O vacancy holding two H in amorphous In-Ga-Zn oxide (In:Ga:Zn = 4:1:1), site-averaged, E_F at the CBM, relative to ½O2 and ½H2 by DD-PBE0 (remark: a learned potential made the glass; not checked against measurements) → defect formation energy, q = +2 2.63 eV, defect formation energy, q = 0 3.88 eV
Y/Ta co-doped tetragonal HfO2 (P42/nmc) with 6.25% Y and 6.25% Ta on the cation sites, Hf28Y2Ta2O64 SQS supercell, one configuration, matched to the polar phase's (001) plane at -2% biaxial strain, own lowest-energy orientation by DFT (LDA) (remark: not checked against measurements; the tetragonal cell is distorted, and is tetragonal only on average) → average high-frequency dielectric constant ε_∞ 5.16
breaking of the Ge-Si bond in a cluster model of SiGe, Ge(OH)2F-SiH3, on reaction with HF2⁻ in the aqueous phase, associative pathway, 3 additional explicit waters, etchant concentration 1 mol/L by ωB97M-V/SMD//B3LYP-D4 (remark: this method missed its lab check) → electronic energy of the reactant complex relative to the isolated reactants -49.8 kJ mol⁻¹, electronic energy change from the isolated reactants to the first TS (germanium–fluorine bond formation and hydrogen transfer) -37.4 kJ mol⁻¹, electronic energy of the first intermediate (adduct) relative to the separated reactants -60.3 kJ mol⁻¹, electronic energy of the second transition state relative to the separated reactants (Ge-F forms and H transfer) -12.3 kJ/mol, E_elec rel. to isolated reactants (2nd intermediate, adduct) -49.4 kJ mol⁻¹, electronic energy ΔE of the third TS (rupture of the Ge–Si bond) measured from the isolated reactants 89.7 kJ mol⁻¹
AlH3(N(CH3)3) adsorbed on Al-terminated RuAl(100) precovered with 2.5 acac per nm², 1.61 nm² cell, acac: acetylacetonate by rev-vdW-DF2 (remark: this method missed its lab check on clean surfaces) → surface binding energy of the adsorbate, E_b (negative if bound) -1.75 eV
pristine W(110), tetraisopropoxohafnium adsorbed on a full inhibitor layer of acetic acid (bound by AcOH → C2H3O2* + ½ H2; 7.4 per nm²), less one molecule per cell,, 1.48 nm² supercell by rev-vdW-DF2//r²SCAN+rVV10 (remark: not checked against measurements) → molecular adsorption energy (negative if bound) -0.64 eV
zinc blende GaN with Zn on 25% of the cation sites and Hf on 25% of the cation sites, stress-free, one quasi-random Ga24Zn12Hf12N48 cell by r²SCAN+rVV10 → average Bader charge of Ga 1.63 e, average Bader charge of Hf 2.31 e, average Bader charge of Zn 1.09 e, average Bader charge of N -1.66 e
bare Ir(111) surface, O atom (bonded to C, and to Ir of the surface) of intact adsorbed acetic acid, at a coverage of 0.98/nm² by RPBE ΔSCF on r²SCAN+rVV10 geometries → O 1s core-electron binding energy (CEBE) from E_F on a scale anchored to one measured line 532.06 eV
free-standing (100) slab of polar orthorhombic (Pca21) ZrO2 with 6 cation layers, polar axis along c, 1 O replaced by NH on each surface per 26 Å² cell by r²SCAN+rVV10 (remark: not checked against measurements; sensitive to the arrangement of H) → absolute vacuum-level difference between the two surfaces 0.00 eV, IP − IP_bare (each from the bulk valence band edge and averaged over both faces) -1.02 eV
vacancy-compensated Y-doped Pca2₁ ZrO2, Y on 6.25% of cation sites and vacancies on 1.56% of O sites, (001) film with ε_xx = ε_yy = -2% in the film plane, one Zr30Y2O63 SQS supercell, homogeneous reversal via space group Pbcm, O atoms traversing the cation planes by r²SCAN+rVV10 → V_TS per cation 33.07 Å3, computed E_gap (at the transition state) 3.34 eV
HF-mediated Si–N bond scission in aqueous solution at a SiH-NH vertex of the Si4(NH)6 cage (silicon nitride cluster model, H on the other vertices), associative pathway, 3 additional explicit waters, etchant concentration 1 mol/L by PBE0-D3(BJ)/SMD//B3LYP-D4 (remark: this method missed its lab check; ωB97M-V's Si-N barriers are far below those from measured etch rates) → maximum Gibbs energy rise from the reactants or any minimum to a later transition state at 25 °C 21.7 kJ mol⁻¹, log10 of the Eyring rate constant per bond (s⁻¹) at 25 °C and 1 M etchant 9.0
LuPtAl in Pnma, r2SCAN structure, axes b < a < c by r²SCAN+SOC + Boltzmann transport with a constant mean free path (remark: the same calculation in r2SCAN missed its lab check; the mean Hall coefficient's sign depends on the scattering that is assumed) → ordinary low-field Hall coefficient R_H for B ∥ a at 295 K (negative for electrons) 0.584 ×10⁻¹⁰ m³/C, ordinary Hall effect (OHE) coefficient in a weak b-axis magnetic field at 295 K (negative for electrons) -0.909 ×10⁻¹⁰ m³/C, low-field ordinary Hall coefficient R_H at 295 K for B ∥ c 1.16 ×10⁻¹⁰ m³/C, ordinary ⟨R_H⟩ (295 K, B → 0, orientation average) 0.279 ×10⁻¹⁰ m³/C
polar Pca2₁ phase of ZrO2 with 3.12 cat.% Ca and 6.25 cat.% Ta, zero stress, single Zr29Ta2CaO64 SQS, single domain, axis 1 ∥ long axis, axis 3 ∥ P (fluorite reference) by DFT-PBEsol (remark: not checked against measurements) → C44 80 GPa, C55 83 GPa, C66 119 GPa
clean (100) surface of TiN, reaction [Cl]* + Ru(EtCp)2 → EtCp* + [Cl]Ru(EtCp) (Ru(EtCp)2 = bis(ethylcyclopentadienyl)ruthenium) at a full inhibitor layer of dichlorodimethylsilane (bound by SiMe2Cl2 → SiC2H6Cl* + Cl*; 1.7 per nm²), less one molecule per cell,, in-plane cell area 1.78 nm², pressure of the gas 10 Pa by transition-state theory on optB88-vdW//r²SCAN+rVV10 (remark: not checked against measurements; with estimated vibrations) → log10 of the first-order rate constant for reaction of the adsorbed species, in s⁻¹, at 250 °C -6.4
unsupported 6-cation-layer HfO2 (100) slab cleaved from the monoclinic P21/c phase, 2 N substituted for 3 O, 1× per 27 Å² surface cell on each side by r²SCAN+rVV10 (remark: not checked against measurements) → avg. N bond length (N CN = 4, lower-E_vac side) 2.10 Å, average Bader charge Q_B of nitrogen with 4 neighbouring cations at the face where the vacuum level is lower -1.66 e, avg. O bond length (O CN = 2, lower-E_vac side) 2.01 Å, average Bader charge Q_B of oxygen with 2 neighbouring cations at the face where the vacuum level is lower -1.29 e, avg. O bond length (O CN = 4, lower-E_vac side) 2.22 Å, average Bader charge Q_B of oxygen with 4 neighbouring cations at the face where the vacuum level is lower -1.38 e
(101) face of alpha-cristobalite SiO2 carrying 4.9 hydroxyls per square nanometre as single silanols, F atom (in F4HOW; bonded to W; one of 4 alike) of the adsorbed product of the step O-WF5* + H2O → O-WF4(OH)* + HF (earlier: WF6 binds at O-H and loses F as HF), at a coverage of 0.61/nm² by PBEsol ΔSCF on r²SCAN+rVV10 geometries (remark: its lab check passed, but had no case like this; the product may have lower forms; less sure, as electrons probably drifted into a level that the hole pulls down) → F 1s XPS peak position on a binding-energy scale zeroed at the adsorbate-free surface's vacuum level and calibrated with one measured line 691.26 eV
gas-phase dissociative ionization e⁻ + GaH2(OMe) → GaH2 + OCH3⁺ (rearranged) + 2 e⁻ by r²SCAN-D4//ωB97X-D3(BJ) (remark: not checked against measurements) → 0 K thermochemical limit for the reaction 11.24 eV